Formula	Space group	System	Method	Remark	Result
TaSiC2	P-4m2	neutral Si vacancy, 32-atom cell, from the pure elements	rev-vdW-DF2	doubtful: it includes the strain energy of another functional's geometry	defect formation energy 5.1 eV
Ru₇Co₃	P6̄m2	Mn_{Co} (site 1 of 2), 11.1% Mn	DFT-PBEsol	doubtful	density of states within about 0.4 eV of the Fermi level 1.002 states/eV per atom; spin polarisation near the Fermi level -0.74 %; net spin moment of the cell 6.426 μB; largest spin moment on one atom 1.669 μB
B2 PdCu	Pm-3m	Si substituting for Cu, 25% Si	DFT (LDA)	-	density of states within about 0.4 eV of the Fermi level 0.388 states/eV per atom
MgCd₂SeTe₂	C2	Cdᵢ×, 24-atom cell	DFT-PBEsol	doubtful: the result may have an error that comes from the set-up or the analysis	largest shift of a host atom 3.324 Å
Sc₅Ti₃N₈	R3̄m	In_{Sc} (site 1 of 3), 20% In	DFT-r2SCAN	-	density of states within about 0.4 eV of the Fermi level 0.266 states/eV per atom
Ni3Ga7	Im-3m	neutral Ni interstitial, 40-atom cell, Ga-rich	SOGGA	doubtful: it includes the strain energy of another functional's geometry	defect formation energy 1.4 eV
Mg4MnPd5	P4/mmm	(110) surface, 4.3 Å film	DFT-HSE06	not the ground state; doubtful	density of states within about 0.2 eV of the Fermi level 0.294 states/eV per atom
Ca₄Al₃GaO₁₀	Cm	-	N12	-	mean electron mass 0.48 electron masses
NbWMo₂Se₈	Cm	Hᵢ×, 24-atom cell, from the pure elements	PET-OMat-S (machine-learned potential)	doubtful: it includes the strain energy of another functional's geometry	defect formation energy 0.5 eV
Au4Ag2Li2Cd	C2/m	-	PET-OMAD-S (machine-learned potential)	-	energy of formation -0.3 eV per atom
Cu5Zn2Al	I4/mmm	(100) surface, 7.4 Å film	DFT-r2SCAN	-	mean distance to the nearest neighbour 2.499 Å; distance between the film's outermost nuclei 5.737 Å; shortest distance between two atoms 2.478 Å
NiB₂SiO₆	R3̄	Bi_{Ni}, 1 in 7	vdW-DF-C09	doubtful: it includes the strain energy of another functional's geometry	substitution energy 1.7 eV
ScZnIn	P31m	Mg substituting for Zn (next to 3 In and 6 Sc), 1 in 9	PET-MAD-S 1.6 (machine-learned potential)	-	substitution energy 0.6 eV
Pd6CuZn2	Fmmm	(100) surface, 4.0 Å film	HSEsol	-	work function 5.0 eV
Pt₃Ag	I4/mmm	Mg_{Ag}, 1 in 8	PET-MAD-S 1.6 (machine-learned potential)	-	substitution energy -2.3 eV
Sn2Si5C	Cm	(010) surface, 9.6 Å film	DFT (LDA)	-	work function 4.9 eV
MnCl₂Br₂	P1̄	V_{Cl}×, 30-atom cell, from the pure elements	GAM	doubtful: it includes the strain energy of another functional's geometry	defect formation energy 0.1 eV
CaYPt₄Sn₂	P6̄m2	-	DFT-HSE06	doubtful: it includes the strain energy of another functional's geometry	energy of formation -1.0 eV per atom
Ba₃ScRu₂O₉	P3̄m1	K_{Ba} (site 1 of 2), 1 in 6	OFR2	-	density of states within about 0.4 eV of the Fermi level 0.462 states/eV per atom; net spin moment of the cell 0.000 μB; largest spin moment on one atom 1.338 μB
CsCrI3	Pbcn	Te substituting for I (site 1 of 2), 1 in 24	BLYP	-	net spin moment of the cell 31 μB; largest spin moment on one atom 3.671 μB
Ba₃MgLa₃Se₈	R3̄m	La_{Ba}×, 30-atom cell	r²SCAN+SOC	-	density of states within about 0.4 eV of the Fermi level 0.277 states/eV per atom
SrMg₅In₆	-	(010)-oriented film, about 7 Å thick ({110} on the underlying tetragonal axes), with Sn for the outermost In	DFT-HSE06	-	calculated band gap 0.0 eV
ZrTiNi4Si12	C2/m	-	SevenNet-l3i5 (machine-learned potential)	doubtful: it relaxed to a cell whose proportions differ from the given one's by over 8%	shear modulus (Hill average) 36.31 GPa; Young's modulus (Hill average) 100.4 GPa; highest zone-centre vibration of the computed cell 471.2 cm⁻¹; energy of mixing from TiNi2Si6 and ZrNi2Si6 in the Immm structure 1.809 meV/atom; Poisson's ratio (Hill average) 0.382; longitudinal speed of sound in a polycrystal 6.493 km/s
In₄ClI₃	Cmmm	V_{In}× (next to 2 Cl and 4 I), 32-atom cell, from the pure elements	vdW-DF-cx	doubtful: the cell's symmetry or starting geometry may have kept it from a lower structure	defect formation energy 0.8 eV